Calculated properties

With rev-vdW-DF2, we obtain for the reaction MoH2Cp2* → MoH2(cyclo[CCHCHCHCH])(Cp)* + H* on Si-terminated tetragonal MoSi2(112) precovered with 7.3 H per nm² (1.65 nm² cell) (remark: this method missed its lab check on clean surfaces' barriers; the surface itself rearranges) an ETS − EIS, with the adsorbed reactant as initial state of 1.10 eV.

With optB88-vdW//rev-vdW-DF2, we obtain for the AlH(CH₃)I* → Al(CH₃)I* + H* step on a θ-CuAl₂(101) slab with mixed Al/Cu termination (remark: the same calculation in rev-vdW-DF2 missed its lab check) an ETS − EIS, with the adsorbed reactant as initial state of 0.21 eV and an apparent activation energy relative to the gas-phase reactant of -1.42 eV.

With rev-vdW-DF2, we obtain for the reaction ScCp3* → ScCp2* + (Cp)* on Al/Sc-terminated Al3Sc(111) precovered with 10.3 Sc per nm² (surface cell area 2.03 nm²) (remark: this method missed its lab check on clean surfaces' barriers; an adsorbed state may be short-lived; it may split as it lands; the program warned about an electronic state; only an estimate, as no saddle converged) an ETS − EIS, with the adsorbed reactant as initial state of 0.37 eV.

Calculations on H loss from adsorbed CH₃CH₂I to give CH₂CH₂I* and H* on Ir(111) after preadsorption of 1.9 C5H5 per nm² (surface cell area 1.61 nm²) with RPBE//rev-vdW-DF2 (remark: the layer has a lower arrangement that the search missed; further bonds break past the saddle; the reactant is unbound in this method, so this means little) yield an ETS − EIS, with the adsorbed reactant as initial state of 0.45 eV.

With RPBE//rev-vdW-DF2, we obtain for the reaction Al(iPr-amd)(C2H5)2* → Al(iPr-amd)(C2H5)* + C2H5* on Al/Cu-terminated η2-CuAl(001) (axes b < c < a) (iPr-amd: N,N'-diisopropylacetamidinate) (remark: the barrier may be too low, as DFT didn't follow the whole path; the reactant is unbound in this method, so this means little; the top lies below the separated reactants or products) an ETS − EIS, with the adsorbed reactant as initial state of -0.15 eV.

Calculations on the reaction CH2C(O)O* → CHC(O)O* + H* on Rh(100) with RPBE//rev-vdW-DF2 yield an ETS − EIS, with the adsorbed reactant as initial state of 0.65 eV.

Calculations on the reaction AlH(Me-amd)* → AlH* + Me-amd* on Co(0001) (Me-amd: N,N'-dimethylacetamidinate) with rev-vdW-DF2 (remark: this method missed its lab check) yield an ETS − EIS, with the adsorbed reactant as initial state of 0.95 eV.

With r2SCAN+rVV10//rev-vdW-DF2, we obtain for cleavage of hydrogen from surface-bound CH₃CHO, with CH₃CO and H both staying adsorbed, on NiAl(100) terminated by aluminum (remark: the same calculation in rev-vdW-DF2 missed its lab check) an ETS − EIS, with the adsorbed reactant as initial state of 0.62 eV and an apparent activation energy relative to the gas-phase reactant of -2.06 eV.